Calculated properties

crystal; space group; theory; r2SCAN band gap before spin-orbit correction [eV]
KNaAl2Br8; R-3; r2SCAN meta-GGA; 5.00
radium osmium oxide (Ra₃OsO₇); No. 127; r2SCAN meta-GGA; 0.32
lanthanum yttrium oxide (LaY₃O₆); No. 206; r2SCAN meta-GGA; 4.53
Ce₂CdN₂Se₂; No. 137; r2SCAN meta-GGA; 1.10
HgCd₂SeS₂; No. 36; r2SCAN meta-GGA; 0.86
Li₂S·5H₂O; No. 63; r2SCAN meta-GGA; 4.61
Tl₄GeSiSe₆; No. 1; r2SCAN meta-GGA; 1.44
CsSiH₅; No. 74; r2SCAN meta-GGA; 2.54
C₆H₁₄N₄O₂; No. 15; r2SCAN meta-GGA; 5.66
Cs₃TeO₄Cl; No. 215; r2SCAN meta-GGA; 3.77
SrTiSiO₅; No. 15; r2SCAN meta-GGA; 3.33
strontium lanthanum titanium nitride (SrLa₂TiN₄); No. 63; r2SCAN meta-GGA; 1.39